First-principles data

According to LDA, AsTe2 in C2/m (remark: doubtful: the gap is so narrow that the bands may be crossed or inverted) has a calculated E_gap of 0.09 eV.
At the PBEsol level, Sc8C2N2Se3S in C2/m (-3% biaxial strain in the (001) plane) shows a calculated E_gap of 0.00 eV.
According to PBEsol+SOC, MnNi6Cu intermetallic in P4/mmm has a calculated E_gap of 0.00 eV.
At the HSE06 level, BaTa3O8 in C2/m shows a calculated E_gap of 0.00 eV.
At the PBEsol level, Ba2MnTeO6 in Fm-3m shows a calculated E_gap of 0.00 eV.
According to PBEsol, CrCo3 in Pmmn (remark: doubtful) has a calculated E_gap of 0.00 eV.
At the rev-vdW-DF2 level, CuPbOS in P4/nmm shows a calculated E_gap of 0.00 eV.
According to HSE06+D3, WMo2Se6 (tungsten molybdenum selenide) in P-6m2 (under biaxial strain of +3% in the (0001) plane) has a calculated E_gap of 1.05 eV.